Simulation summary

ScPdSi (Pnma) / r2SCAN / resistivity ρ at 300 K 72.0 μΩ-cm
HoAgSn (P6_3mc) / HSE06 / σ/τ (undoped, 300 K) 88 ×10¹⁸ per Ω m s / σ/τ (undoped, 600 K) 88 ×10¹⁸ per Ω m s / σ/τ (undoped, 900 K) 89 ×10¹⁸ per Ω m s